## tetragonal Ca2AgAl7 (space group P4mm), Mg atom occupying an Ag lattice site, 1 of 4 replaced
r2SCAN results
lattice constant a: 4.229 Å
c-axis lattice parameter: 11.65 Å
average nearest-neighbor distance at the 5-coordinate dopant site: 2.745 Å
relative change in volume per atom: 1.145 %